Computed values

Compound & Space group & Theory & Remark & Formation energy from the elements [eV per atom] \\
\hline
Ru2PdNiSiGe3 & Cm, No. 8 & r2SCAN meta-GGA & - & -0.4 \\
La3Ta2N6 & I4/mmm, No. 139 & optB88-vdW & doubtful: it includes the strain energy of another functional's geometry & -1.7 \\
LaRhAsF & P4/nmm, No. 129 & HSE06 hybrid DFT & doubtful: it includes the strain energy of another functional's geometry & -2.2 \\
Ba2CaLaTe4 & P2/m, No. 10 & PET-OMAD-S (machine-learned potential) & - & -1.6 \\
Hf4Ir3Cu & I4/mmm, No. 139 & DFT (PBEsol) & - & -0.7 \\
Ba2AlSnAs & P2_1/m, No. 11 & DFT (PBEsol) & - & -0.7 \\
CuNbO3 & R-3, No. 148 & r2SCAN meta-GGA & doubtful & -2.1 \\
ordered Ba2Zn0.5Hg0.5O3 & Cc, No. 9 & MACE-MPA-0 (machine-learned potential) & - & -2.1 \\